formula & space group & system & theory & calculated lowest direct bandgap [eV] \\
\hline
ordered Si0.5Ge0.5 & Fmmm & (001) in-plane biaxial strain of -0.5% & HSE06 hybrid DFT & 0.766 \\